First-principles data

Q: What does r²SCAN+U give for barium samarium molybdenum oxide (Ba₂SmMoO₆) (P1̄)?
A: The average Bader charge of Ba is 1.58 e, the average Bader charge of Sm is 2.15 e, the average Bader charge of Mo is 2.67 e and the average Bader charge of O is -1.33 e.